Computed values

GGA-PBEsol run on pyrochlore Ti₂La₂O₇ (Fd-3m), Sb atom occupying a Ti lattice site, substitution level 1/8 (remark: doubtful: the moment doesn't fit the electron count, so bands are partly filled on this k-mesh) finished: net spin moment of the cell = 0.542 μB, largest spin moment on one atom = 0.056 μB
PBE0@PBE run on W2S3Te (Pmn21) finished: calculated smallest direct gap = 2.302 eV
HSE06@PBE run on rhombohedral Bi₂Te₃ finished: calculated smallest direct gap = 0.759 eV; vs experiment: smallest direct gap = 0.18 eV
GGA-PBE run on Na2BaMgPNO8 (P3) finished: calculated band gap = 4.42 eV
GGA-PBEsol run on Mg3H2Cl4 (I4/mmm), (100) surface, 14.6 Å film finished: surface energy = 0.17 J/m²
PBE+D3 run on tetragonal Ge₂SiN₄ (I-42d), O atom occupying a N lattice site, substitution level 1/16 (remark: doubtful: it includes the strain energy of another functional's geometry) finished: substitution energy = -0.59 eV
SevenNet-0 (machine-learned potential) run on orthorhombic CuNi₂Co (110) surface (Pmm2), 8.0-Å-thick slab finished: surface energy = 1.61 J/m²
r²SCAN run on ZrSiC2 (P3m1), neutral C vacancy (next to 4 Zr), 32-atom cell finished: mean outward shift of the defect site's first shell of neighbours = -0.064 Å, largest shift of a host atom = 0.086 Å
GGA-PBE run on tetragonal GeSi₂N₄ (I-42d), neutral vacant Si site, supercell of 28 atoms finished: mean outward shift of the defect site's first shell of neighbours = 0.109 Å, largest shift of a host atom = 0.159 Å
vdW-DF-C09 run on WTiS2Te2 (P-6m2), Sb substituting for Te, 1 in 8 (remark: doubtful: it includes the strain energy of another functional's geometry) finished: substitution energy = 0.36 eV
GGA-PBEsol run on orthorhombic Zn₄MgSeTe₄ (100) surface (Imm2), 8.7-Å-thick slab finished: ionization energy = 5.38 eV
GGA-PBE run on orthorhombic WHfO₄ (010) surface (Cmmm), 10.4-Å-thick slab (remark: doubtful: it includes the strain energy of another functional's geometry) finished: surface energy = 0.95 J/m²